Computed values

| crystal | symmetry | functional | result |
|---|---|---|---|
| NbPt2Ni intermetallic | I-4m2, No. 119 | DFT-r2SCAN | phonon-limited basal-plane resistivity at 300 K 17.61 μΩ cm; phonon-limited electrical resistivity ρc at 300 K 18.56 μΩ cm; electron-phonon coupling strength λ 0.324; mean free path le of conduction electrons at 300 K 8.422 nm |
| MgHg4S3Te2 | I-4m2, No. 119 | PET-OMat-S (machine-learned potential) | lowest zone-centre optic mode frequency (negative when imaginary) 21.18 1/cm |